Calculated properties

capture of a free electron by vapor-phase SnF4(C2H4) with dissociation to SnF4⁻ + C2H4
functional: ωB97M-V//ωB97X-D3(BJ)
remark: not checked against measurements
thermodynamic energy threshold E_thr at 0 K: -2.11 eV

the gas-phase reaction Si(nPr)(OMe)3 + NH3 → Si(NH2)(OMe)3 + C3H8
functional: transition-state theory on PBE0-D3(BJ)
remark: not checked against measurements; the barrier from the reactants' complex may be much higher
log10 k_eff (s⁻¹) per molecule at 100 Pa co-reactant pressure and 200 °C: -21.1
log10 k_eff (s⁻¹) per molecule at 100 Pa co-reactant pressure and 300 °C: -17.1
log10 k_eff (s⁻¹) per molecule at 100 Pa co-reactant pressure and 400 °C: -14.3

N_O in amorphous In-Ga-Zn-O (In:Ga:Zn = 1:1:2), at an O site originally bonded to Zn at 1.97 Å, Zn at 2.07 Å, In at 2.13 Å, In at 2.29 Å
functional: HSE06 (relaxed in HSE06)
remark: a learned potential made the glass; not checked against measurements, and a related check on crystals missed; one site in one model
reaction energy for filling the oxygen vacancy with ½N2 (charge state 0 → -1, Fermi level at the CBM, negative if favorable): 0.40 eV
reaction energy for filling the oxygen vacancy with ½N2 (charge state +2 → -1, Fermi level at the CBM, negative if favorable): -0.55 eV

single substitutional F impurity in the surface plane of Rh(111), F relaxes off the site
functional: RPBE on rescaled rev-vdW-DF2 geometries
remark: the same calculation in rev-vdW-DF2 missed its lab check on pure metals
E_sub (F from HF(g) − ½H2(g), Rh to Rh(s)): 1.25 eV
segregation energy E_seg with respect to the same type of site at a depth of 4.3 Å (negative if this site is favoured): -2.78 eV